Relaxed structures from a DFT study of one impact of a neutral 25 eV Ar atom on fluorinated monoclinic HfO2(-111), with 18.3 F per nm², after adding 3.1 HF per nm²; incident along the normal, aimed at a point 0.1 Å from the highest Hf atom, on a line that passes 0.82 Å from F 1.7 Å above the top and 0.10 Å from Hf at the top

They can include metastable forms, forms that only their symmetry keeps from distorting, and reference structures, such as a clean host or a free molecule. Many lattices were held, and may come from another functional. Learned potentials proposed many of the starting structures, and made any amorphous part.

A slab after an impact (52 F, 4 H, 36 Hf and 48 O atoms), relaxed in r2SCAN with the first 45 atoms held:
140
Lattice="11.8704 0 0 -4.9449 11.0328 0 0 0 27.9" pbc="T T F"
F 9.338 1.95 2.002
F 3.736 5.632 2
F -1.868 9.308 2
F 6.496 1.331 2.55
F 0.893 5.012 2.549
F 7.156 8.689 2.55
F 2.478 2.904 2.79
F 8.741 6.584 2.793
F 3.136 10.257 2.793
F -0.059 2.375 2.91
F 6.208 6.051 2.912
F 0.603 9.726 2.913
F 7.902 3.656 3.112
F 2.297 7.333 3.113
F -3.308 11.009 3.113
F 10.588 0.273 3.436
F 4.982 3.952 3.436
F -0.624 7.63 3.437
O 4.238 0.622 3.831
Hf 9.644 2.478 3.787
O -1.368 4.301 3.831
Hf 4.039 6.155 3.787
O 4.898 7.978 3.832
Hf -1.566 9.832 3.787
Hf 6.326 0.195 4.047
Hf 0.721 3.875 4.045
Hf 6.986 7.552 4.046
Hf 3.796 2.488 4.232
Hf -1.809 6.166 4.234
Hf 4.457 9.844 4.234
F 8.348 0.873 4.5
F 2.743 4.551 4.499
F -2.862 8.229 4.502
Hf 0.484 0.349 4.714
Hf 6.749 4.027 4.713
Hf 1.143 7.705 4.713
F 1.806 2.053 4.871
O 5.873 2.157 4.941
F 8.072 5.729 4.873
O 0.267 5.835 4.941
F 2.467 9.407 4.875
O 6.533 9.512 4.942
O -0.677 2.062 5.205
O 5.588 5.74 5.205
O -0.017 9.419 5.206
O 8.495 3.219 5.445
O 2.902 6.911 5.451
O -2.709 10.578 5.454
O 3.804 2.88 6.197
O -1.8 6.571 6.194
O 4.46 10.227 6.197
O 6.612 0.195 6.526
O 1.002 3.87 6.52
O 7.26 7.53 6.523
O 0.21 0.26 6.802
O 6.483 3.93 6.798
O 0.873 7.604 6.805
Hf 5.509 1.951 7.075
Hf -0.099 5.631 7.071
Hf 6.176 9.302 7.077
O -1.404 4.086 7.241
O 4.212 0.404 7.294
Hf -0.306 2.297 7.318
Hf 5.97 5.955 7.333
Hf 0.361 9.651 7.333
O 4.885 7.748 7.361
O 9.608 1.689 7.544
Hf 8.526 3.489 7.498
O 4.005 5.352 7.519
Hf 2.928 7.141 7.495
Hf -2.686 10.832 7.508
O -1.574 9.024 7.57
Hf 8.356 0.127 7.791
Hf 2.74 3.793 7.796
Hf -2.858 7.471 7.802
O 1.745 1.835 8.028
O 8.035 5.515 8.036
O 2.431 9.176 8.027
O 1.628 5.612 8.342
O -3.971 9.298 8.299
O 7.212 1.964 8.36
O 4.479 2.871 8.621
O 5.137 10.233 8.605
O -1.163 6.446 8.655
O -0.33 2.596 9.377
O 5.941 6.023 9.415
O 0.374 9.937 9.394
H -0.736 6.815 9.454
H 5.391 10.246 9.545
H 4.686 2.838 9.571
O 8.841 3.628 9.614
O 3.252 7.278 9.647
O -2.351 11.014 9.624
O 2.954 11.02 9.844
O 2.272 3.675 9.858
O 8.554 7.343 9.868
Hf 1.506 1.798 10.14
Hf 2.191 9.117 10.107
Hf 7.809 5.474 10.162
F 0.844 7.452 10.158
F 6.202 8.572 10.346
F 0.252 0.093 10.38
F 5.532 1.389 10.549
Hf 7.624 1.892 10.577
Hf 2.057 5.626 10.551
Hf -3.602 9.278 10.589
F 0.014 5.054 10.779
Hf -1.373 3.381 10.981
F 6.738 3.756 10.96
Hf 4.933 6.992 10.966
Hf -0.724 10.743 10.972
O 3.85 5.436 11.306
F 3.836 8.904 11.393
O -1.789 9.219 11.38
O 9.361 1.927 11.48
F 2.972 1.421 11.551
F 9.299 5.091 11.554
F 0.396 2.405 11.746
F 6.76 6.316 11.769
F 1.208 9.833 11.773
F 2.059 7.228 12.222
F 7.569 9.298 12.358
F 7.074 1.21 12.472
F 1.669 4.676 12.542
F 4.631 0.192 12.986
F -0.972 3.909 13.08
F 4.651 7.341 13.117
F -0.762 6.647 13.768
F 3.225 10.029 13.761
Hf 0.338 5.141 13.947
Hf 2.955 8.032 13.963
Hf 6.342 0.107 14.139
F 5.556 2.327 14.338
F 1.191 9.004 14.344
F 1.904 6.356 14.591
H 6.272 2.533 14.932
F 7.576 1.201 15.145
F 0.291 4.248 15.588
F 3.683 7.998 15.689
F 0.338 11.031 15.698

A slab (52 F, 4 H, 36 Hf and 48 O atoms), relaxed in PBEsol with the first 45 atoms held:
140
Lattice="11.8704 0 0 -4.9449 11.0328 0 0 0 27.9" pbc="T T F"
F 9.338 1.95 2.002
F 3.736 5.632 2
F -1.868 9.308 2
F 6.496 1.331 2.55
F 0.893 5.012 2.549
F 7.156 8.689 2.55
F 2.478 2.904 2.79
F 8.741 6.584 2.793
F 3.136 10.257 2.793
F -0.059 2.375 2.91
F 6.208 6.051 2.912
F 0.603 9.726 2.913
F 7.902 3.656 3.112
F 2.297 7.333 3.113
F -3.308 11.009 3.113
F 10.588 0.273 3.436
F 4.982 3.952 3.436
F -0.624 7.63 3.437
O 4.238 0.622 3.831
Hf 9.644 2.478 3.787
O -1.368 4.301 3.831
Hf 4.039 6.155 3.787
O 4.898 7.978 3.832
Hf -1.566 9.832 3.787
Hf 6.326 0.195 4.047
Hf 0.721 3.875 4.045
Hf 6.986 7.552 4.046
Hf 3.796 2.488 4.232
Hf -1.809 6.166 4.234
Hf 4.457 9.844 4.234
F 8.348 0.873 4.5
F 2.743 4.551 4.499
F -2.862 8.229 4.502
Hf 0.484 0.349 4.714
Hf 6.749 4.027 4.713
Hf 1.143 7.705 4.713
F 1.806 2.053 4.871
O 5.873 2.157 4.941
F 8.072 5.729 4.873
O 0.267 5.835 4.941
F 2.467 9.407 4.875
O 6.533 9.512 4.942
O -0.677 2.062 5.205
O 5.588 5.74 5.205
O -0.017 9.419 5.206
O 8.499 3.225 5.443
O 2.905 6.908 5.444
O -2.704 10.579 5.449
O 3.804 2.87 6.188
O -1.811 6.565 6.184
O 4.458 10.22 6.199
O 6.612 0.178 6.527
O 0.99 3.856 6.492
O 7.255 7.527 6.514
O 0.207 0.253 6.796
O 6.479 3.935 6.8
O 0.878 7.613 6.8
Hf -0.113 5.622 7.04
Hf 5.512 1.943 7.062
Hf 6.178 9.302 7.071
O 4.213 0.403 7.307
Hf -0.315 2.294 7.318
O -1.405 4.083 7.273
Hf 5.969 5.958 7.333
Hf 0.368 9.649 7.344
O 4.88 7.755 7.362
O 9.599 1.688 7.517
Hf 8.519 3.487 7.493
O 4.003 5.35 7.5
Hf 2.93 7.14 7.47
Hf -2.688 10.824 7.493
O -1.571 9.027 7.558
Hf 8.355 0.126 7.794
Hf 2.739 3.784 7.76
Hf -2.864 7.476 7.792
O 1.73 1.827 8.011
O 8.03 5.515 8.043
O 2.449 9.158 8.054
O 7.22 1.969 8.336
O 1.616 5.609 8.281
O -3.962 9.296 8.298
O 4.475 2.884 8.589
O -1.18 6.473 8.588
O 5.161 10.272 8.594
O -0.371 2.543 9.393
O 5.938 6.049 9.411
H -0.763 6.778 9.433
O 0.39 9.957 9.404
H 4.694 2.714 9.54
O 8.839 3.622 9.62
O 3.275 7.197 9.64
H 5.38 10.226 9.554
O -2.366 11.016 9.612
O 7.878 -0.001 9.835
O 2.222 3.679 9.788
O -3.28 7.329 9.873
F 0.811 7.464 9.965
Hf 1.474 1.784 10.106
Hf 2.201 9.09 10.12
Hf 7.798 5.473 10.156
F 6.238 8.532 10.215
F 5.542 1.442 10.44
Hf 1.937 5.634 10.424
F 0.287 0.057 10.541
Hf 7.652 1.923 10.538
F -0.069 5.085 10.538
Hf -3.544 9.26 10.593
Hf 4.953 7.12 10.944
Hf -0.713 10.81 10.947
Hf -1.355 3.393 11.039
F 6.724 3.77 10.965
O 3.904 5.328 11.146
F 4.013 9.011 11.149
F 3.037 1.546 11.431
O -1.752 9.268 11.405
O 9.361 1.947 11.509
F 9.281 5.071 11.567
F 0.404 2.415 11.744
F 6.702 6.331 11.766
F 1.234 9.865 11.778
H 4.04 4.666 11.861
F 2.095 7.327 11.918
F 1.665 4.716 12.234
F 7.568 9.051 12.324
F 7.023 1.28 12.411
F 4.681 0.265 12.901
F 4.394 7.184 12.993
F -0.778 4.061 13.096
F 3.155 9.448 13.551
Hf 1.6 10.918 13.919
F 0.695 6.561 13.992
Hf 2.543 7.537 14.034
Hf 0.885 4.461 14.2
F 1.785 2.814 14.354
F 2.753 5.46 14.399
F 1.041 8.946 14.371
F 8 0.733 14.772
F 5.46 0.359 15.377
F 3.182 7.745 15.781
F 0.114 4.592 15.912

A slab after an impact (51 F, 3 H, 36 Hf and 48 O atoms), relaxed in PBEsol with the first 45 atoms held:
138
Lattice="11.8704 0 0 -4.9449 11.0328 0 0 0 27.9" pbc="T T F"
F 9.338 1.95 2.002
F 3.736 5.632 2
F -1.868 9.308 2
F 6.496 1.331 2.55
F 0.893 5.012 2.549
F 7.156 8.689 2.55
F 2.478 2.904 2.79
F 8.741 6.584 2.793
F 3.136 10.257 2.793
F -0.059 2.375 2.91
F 6.208 6.051 2.912
F 0.603 9.726 2.913
F 7.902 3.656 3.112
F 2.297 7.333 3.113
F -3.308 11.009 3.113
F 10.588 0.273 3.436
F 4.982 3.952 3.436
F -0.624 7.63 3.437
O 4.238 0.622 3.831
Hf 9.644 2.478 3.787
O -1.368 4.301 3.831
Hf 4.039 6.155 3.787
O 4.898 7.978 3.832
Hf -1.566 9.832 3.787
Hf 6.326 0.195 4.047
Hf 0.721 3.875 4.045
Hf 6.986 7.552 4.046
Hf 3.796 2.488 4.232
Hf -1.809 6.166 4.234
Hf 4.457 9.844 4.234
F 8.348 0.873 4.5
F 2.743 4.551 4.499
F -2.862 8.229 4.502
Hf 0.484 0.349 4.714
Hf 6.749 4.027 4.713
Hf 1.143 7.705 4.713
F 1.806 2.053 4.871
O 5.873 2.157 4.941
F 8.072 5.729 4.873
O 0.267 5.835 4.941
F 2.467 9.407 4.875
O 6.533 9.512 4.942
O -0.677 2.062 5.205
O 5.588 5.74 5.205
O -0.017 9.419 5.206
O 8.501 3.221 5.439
O 2.902 6.909 5.444
O -2.703 10.582 5.449
O 3.8 2.874 6.192
O -1.801 6.563 6.193
O 4.457 10.222 6.194
O 6.606 0.187 6.512
O 1.003 3.867 6.505
O 7.262 7.527 6.51
O 0.209 0.256 6.797
O 6.484 3.931 6.797
O 0.878 7.607 6.807
Hf 5.504 1.947 7.064
Hf -0.097 5.628 7.062
Hf 6.174 9.297 7.068
O 4.212 0.404 7.325
Hf -0.299 2.3 7.309
O -1.4 4.089 7.269
Hf 5.974 5.96 7.317
O 4.879 7.75 7.348
Hf 0.367 9.652 7.329
O 9.614 1.685 7.521
Hf 8.526 3.482 7.483
O 4.003 5.351 7.498
Hf 2.926 7.134 7.484
Hf -2.693 10.823 7.495
O -1.574 9.028 7.551
Hf 8.36 0.126 7.779
Hf 2.74 3.794 7.792
Hf -2.853 7.473 7.797
O 1.742 1.829 8.017
O 8.044 5.511 8.023
O 2.438 9.178 8.018
O 7.223 1.955 8.327
O 1.624 5.61 8.338
O -3.973 9.293 8.29
O 4.48 2.892 8.598
O -1.137 6.482 8.633
O 5.14 10.232 8.599
O -0.355 2.572 9.369
O 5.94 6.044 9.384
O 0.373 9.898 9.402
H -0.695 6.832 9.45
H 5.502 10.401 9.505
H 4.691 2.766 9.555
O 8.841 3.61 9.6
O 3.24 7.274 9.629
O -2.379 10.999 9.62
O 2.241 3.662 9.836
O 2.946 11.022 9.831
O 8.564 7.334 9.853
Hf 1.48 1.787 10.12
Hf 7.802 5.467 10.133
Hf 2.208 9.113 10.089
F 0.851 7.442 10.198
F 6.223 8.547 10.34
F 0.213 0.072 10.358
F 5.512 1.371 10.412
Hf 7.613 1.907 10.527
Hf 2.047 5.611 10.543
Hf -3.599 9.27 10.576
F 6.666 3.749 10.815
F 0.003 5.034 10.767
Hf 4.929 6.985 10.935
Hf -0.743 10.748 10.935
Hf -1.39 3.364 10.975
O 3.858 5.402 11.227
F 3.843 8.875 11.367
O -1.779 9.21 11.368
F 2.961 1.441 11.514
O 9.329 1.917 11.478
F 9.274 5.07 11.536
F 0.371 2.374 11.736
F 6.749 6.271 11.75
F 1.263 9.834 11.813
F 2.073 7.137 12.302
F 6.973 1.29 12.411
F 7.595 9.317 12.352
F 1.673 4.622 12.553
F 4.638 0.255 12.902
F -0.993 3.907 13.053
F 4.666 7.258 13.1
F 3.311 9.853 13.749
F -0.73 6.607 13.803
Hf 0.342 5.079 13.968
Hf 2.997 7.877 14.039
Hf 1.468 10.99 13.959
F 1.246 8.894 14.361
F 1.903 6.247 14.717
F 7.559 1.096 14.932
F 5.198 0.08 15.391
F 0.232 4.164 15.596
F 3.804 7.817 15.729

A slab (52 F, 4 H, 36 Hf and 48 O atoms), relaxed in RPBE with the first 45 atoms held:
140
Lattice="11.8704 0 0 -4.9449 11.0328 0 0 0 27.9" pbc="T T F"
F 9.338 1.95 2.002
F 3.736 5.632 2
F -1.868 9.308 2
F 6.496 1.331 2.55
F 0.893 5.012 2.549
F 7.156 8.689 2.55
F 2.478 2.904 2.79
F 8.741 6.584 2.793
F 3.136 10.257 2.793
F -0.059 2.375 2.91
F 6.208 6.051 2.912
F 0.603 9.726 2.913
F 7.902 3.656 3.112
F 2.297 7.333 3.113
F -3.308 11.009 3.113
F 10.588 0.273 3.436
F 4.982 3.952 3.436
F -0.624 7.63 3.437
O 4.238 0.622 3.831
Hf 9.644 2.478 3.787
O -1.368 4.301 3.831
Hf 4.039 6.155 3.787
O 4.898 7.978 3.832
Hf -1.566 9.832 3.787
Hf 6.326 0.195 4.047
Hf 0.721 3.875 4.045
Hf 6.986 7.552 4.046
Hf 3.796 2.488 4.232
Hf -1.809 6.166 4.234
Hf 4.457 9.844 4.234
F 8.348 0.873 4.5
F 2.743 4.551 4.499
F -2.862 8.229 4.502
Hf 0.484 0.349 4.714
Hf 6.749 4.027 4.713
Hf 1.143 7.705 4.713
F 1.806 2.053 4.871
O 5.873 2.157 4.941
F 8.072 5.729 4.873
O 0.267 5.835 4.941
F 2.467 9.407 4.875
O 6.533 9.512 4.942
O -0.677 2.062 5.205
O 5.588 5.74 5.205
O -0.017 9.419 5.206
O 8.501 3.233 5.502
O 2.909 6.918 5.507
O -2.705 10.583 5.509
O 3.788 2.863 6.238
O -1.822 6.549 6.23
O 4.443 10.203 6.246
O 6.616 0.17 6.605
O 0.998 3.847 6.587
O 7.252 7.512 6.593
O 0.199 0.258 6.844
O 6.47 3.936 6.849
O 0.87 7.613 6.856
Hf 5.504 1.948 7.124
Hf -0.114 5.627 7.111
Hf 6.168 9.304 7.133
O 4.204 0.399 7.395
Hf -0.319 2.282 7.426
O -1.409 4.076 7.389
Hf 5.962 5.946 7.452
O 4.874 7.747 7.489
Hf 0.361 9.644 7.453
O 9.593 1.672 7.573
Hf 8.503 3.474 7.584
O 3.997 5.329 7.569
Hf 2.917 7.123 7.566
O -1.574 9.009 7.631
Hf -2.701 10.814 7.589
Hf 8.345 0.116 7.904
Hf 2.73 3.766 7.891
Hf -2.873 7.46 7.9
O 1.726 1.807 8.167
O 8.023 5.493 8.185
O 2.443 9.14 8.193
O 1.603 5.602 8.428
O -3.981 9.289 8.401
O 7.197 1.959 8.452
O 4.499 2.873 8.71
O -1.161 6.465 8.704
O 5.176 10.273 8.704
H -0.732 6.817 9.515
O -0.384 2.502 9.554
O 5.924 6.03 9.577
O 0.37 9.956 9.55
H 4.704 2.705 9.655
H 5.418 10.273 9.651
O 8.818 3.581 9.799
O -2.361 10.984 9.797
O 3.271 7.174 9.853
O 7.896 0.008 9.99
O 2.25 3.659 9.976
O -3.27 7.32 10.02
F 0.786 7.45 10.219
Hf 1.473 1.754 10.302
Hf 7.785 5.46 10.332
Hf 2.194 9.097 10.287
F 6.218 8.518 10.415
F 5.511 1.445 10.715
Hf 1.942 5.6 10.678
F 0.247 0.025 10.761
Hf 7.636 1.903 10.77
F -0.082 5.062 10.753
Hf -3.557 9.226 10.826
F 6.682 3.765 11.191
Hf 4.94 7.111 11.206
Hf -0.712 10.762 11.208
Hf -1.366 3.36 11.253
O 3.939 5.284 11.416
F 3.982 9.018 11.417
O -1.756 9.208 11.648
F 2.974 1.467 11.746
O 9.346 1.912 11.756
F 9.266 5.061 11.793
F 0.39 2.374 11.965
F 6.725 6.331 12
F 1.236 9.822 11.969
H 4.099 4.618 12.115
F 2.099 7.253 12.261
F 1.666 4.682 12.527
F 7.559 9.029 12.584
F 7.027 1.299 12.75
F 4.684 0.2 13.22
F 4.433 7.193 13.331
F -0.795 4.045 13.402
F 3.175 9.501 13.938
F 0.674 6.564 14.398
Hf 2.556 7.554 14.407
Hf 1.609 11.021 14.356
Hf 0.878 4.413 14.547
F 1.777 2.737 14.605
F 2.77 5.432 14.786
F 1.04 9.022 14.8
F 8.042 0.837 15.197
F 5.435 0.551 15.781
F 3.201 7.743 16.177
F 0.107 4.466 16.288

A slab after an impact (51 F, 3 H, 36 Hf and 48 O atoms), relaxed in RPBE with the first 45 atoms held:
138
Lattice="11.8704 0 0 -4.9449 11.0328 0 0 0 27.9" pbc="T T F"
F 9.338 1.95 2.002
F 3.736 5.632 2
F -1.868 9.308 2
F 6.496 1.331 2.55
F 0.893 5.012 2.549
F 7.156 8.689 2.55
F 2.478 2.904 2.79
F 8.741 6.584 2.793
F 3.136 10.257 2.793
F -0.059 2.375 2.91
F 6.208 6.051 2.912
F 0.603 9.726 2.913
F 7.902 3.656 3.112
F 2.297 7.333 3.113
F -3.308 11.009 3.113
F 10.588 0.273 3.436
F 4.982 3.952 3.436
F -0.624 7.63 3.437
O 4.238 0.622 3.831
Hf 9.644 2.478 3.787
O -1.368 4.301 3.831
Hf 4.039 6.155 3.787
O 4.898 7.978 3.832
Hf -1.566 9.832 3.787
Hf 6.326 0.195 4.047
Hf 0.721 3.875 4.045
Hf 6.986 7.552 4.046
Hf 3.796 2.488 4.232
Hf -1.809 6.166 4.234
Hf 4.457 9.844 4.234
F 8.348 0.873 4.5
F 2.743 4.551 4.499
F -2.862 8.229 4.502
Hf 0.484 0.349 4.714
Hf 6.749 4.027 4.713
Hf 1.143 7.705 4.713
F 1.806 2.053 4.871
O 5.873 2.157 4.941
F 8.072 5.729 4.873
O 0.267 5.835 4.941
F 2.467 9.407 4.875
O 6.533 9.512 4.942
O -0.677 2.062 5.205
O 5.588 5.74 5.205
O -0.017 9.419 5.206
O 8.505 3.232 5.496
O 2.901 6.917 5.505
O -2.704 10.586 5.508
O 3.777 2.855 6.242
O -1.821 6.534 6.242
O 4.444 10.214 6.237
O 6.602 0.177 6.59
O 0.995 3.839 6.593
O 7.255 7.513 6.593
O 0.199 0.261 6.843
O 6.466 3.928 6.843
O 0.851 7.593 6.859
Hf 5.486 1.948 7.126
Hf -0.108 5.62 7.129
Hf 6.161 9.297 7.129
O 4.198 0.394 7.419
Hf -0.319 2.274 7.417
O -1.409 4.065 7.402
Hf 5.954 5.946 7.434
Hf 0.349 9.636 7.432
O 4.862 7.745 7.466
O 9.594 1.667 7.586
Hf 8.497 3.466 7.57
O 3.987 5.326 7.559
Hf 2.898 7.111 7.58
O -1.588 8.994 7.612
Hf -2.709 10.807 7.594
Hf 8.334 0.1 7.89
Hf 2.717 3.775 7.92
Hf -2.875 7.449 7.908
O 1.717 1.804 8.195
O 8.024 5.488 8.163
O 2.408 9.143 8.153
O -3.993 9.291 8.4
O 7.189 1.945 8.451
O 1.598 5.582 8.46
O 4.493 2.899 8.71
O 5.173 10.283 8.694
O -1.146 6.421 8.766
O 5.92 6.021 9.547
H -0.675 6.833 9.53
O 0.305 9.849 9.546
O -0.36 2.511 9.588
H 5.331 10.055 9.635
H 4.69 2.789 9.665
O 8.802 3.59 9.766
O 3.223 7.239 9.814
O -2.379 10.968 9.798
O 2.248 3.638 10.027
O 8.557 7.326 10.005
O 2.907 10.976 9.961
Hf 1.495 1.749 10.331
Hf 7.766 5.454 10.314
Hf 2.153 9.063 10.266
F 0.793 7.356 10.403
F 6.145 8.573 10.396
F 5.433 1.362 10.607
Hf 7.558 1.831 10.745
Hf 2.094 5.576 10.826
Hf -3.639 9.216 10.84
F 0.268 0.079 10.899
Hf -1.48 3.319 11.137
F 6.683 3.717 11.169
Hf 4.919 7.007 11.195
Hf -0.744 10.682 11.202
F 0.076 4.939 11.379
O 3.942 5.351 11.412
O 9.332 1.796 11.605
F 3.811 8.911 11.567
F 9.282 5.092 11.736
O -1.842 9.187 11.678
F 2.956 1.387 11.791
F 6.771 6.315 11.967
F 1.132 9.683 11.976
F 0.439 2.443 12.122
F 6.989 1.107 12.606
F 2.104 6.981 12.559
F 7.485 8.979 12.595
F 2.08 4.341 12.913
F 4.636 0.141 13.31
F -1.349 3.539 13.373
F 4.673 7.281 13.37
Hf 0.497 3.965 14.024
F 3.229 9.852 14.143
Hf 1.464 10.916 14.395
Hf 2.992 7.648 14.516
F 1.203 8.624 14.607
F -0.141 5.577 14.782
F 2.537 5.877 15.144
F 7.333 1.343 15.196
F 0.94 2.746 15.398
F 0.399 10.771 15.965
F 3.849 8.081 16.156
